{"formula": "tetragonal NpTe2", "sg": "P4/nmm", "xc": "DFT-HSE06", "computed energy gap [eV]": 0.00}
{"formula": "triclinic ordered AgZnAl0.5Ga0.5Te3", "sg": "P1", "xc": "DFT-HSE06", "computed energy gap [eV]": 1.13}
{"formula": "monoclinic PtNi2IrSc2", "sg": "C2/c", "xc": "HSE12s", "computed energy gap [eV]": 0.00}
{"formula": "GaB3P2Sb2", "sg": "Amm2", "xc": "r2SCAN+SOC", "computed energy gap [eV]": 0.00}
{"formula": "orthorhombic ordered In0.5Ga0.25Al0.25N", "sg": "Amm2", "xc": "LAK", "computed energy gap [eV]": 1.43}
{"formula": "orthorhombic ordered Co2Si0.5Ge0.5", "sg": "Pmc21", "case": "on the lattice of Ru4SiGe", "xc": "DFT-HSE06", "computed energy gap [eV]": 0.00}
{"formula": "orthorhombic InAuCu", "sg": "Imma", "xc": "DFT-PBEsol", "computed energy gap [eV]": 0.00}
{"formula": "AgAlGeS4", "sg": "I-4", "case": "-2% uniaxial strain along [001]", "xc": "DFT-HSE06", "computed energy gap [eV]": 3.27}